DFT-r2SCAN run on V2RhIr [P4/mmm, No. 123] finished: volume = 14 Å³/atom
DFT-r2SCAN run on LuRh3B2 [P6/mmm, No. 191] finished: volume = 13 Å³/atom